crystal	symmetry	case	method	remark	ionization energy [eV]
Cs2TlRuF6	Fm-3m	(110) surface, 6.5 Å film	HSE06	-	5.03
SnSSe	P6<sub>3</sub>mc	two-dimensional crystal, 1-layer-thick film	PBE0@PBE	doubtful	7.23
(010)-oriented CdCu<sub>2</sub>GeS<sub>3</sub>Se surface	Cm	3.9-Å-thick slab	r2SCAN	-	5.91
(110)-oriented AuUCsTe<sub>3</sub> surface	Cmcm	4.2-Å-thick slab	PBEsol	-	3.79